1. amorphous InGaZnO4 with a low mass density of 5.24 g cm⁻³, In atom (bonded to 5 O; 3.99 Å from the defect) at an O vacancy (charge +2; the missing O was bonded to 2 In and 2 Zn; nearest metals Zn at 2.3 Å, In at 2.5 Å, Zn at 3.1 Å, Ga at 3.3 Å and In at 3.3 Å): r²SCAN (remark: not checked against measurements; a learned potential made the glass; without the cell's charged background, about 0.2 eV higher per unit of positive charge; with the core hole its sign may differ) initial-state In 1s core-level binding energy shift relative to the In average in the defect-free film -0.46 eV, defect-induced initial-state shift in the In 1s binding energy of the same atom 0.06 eV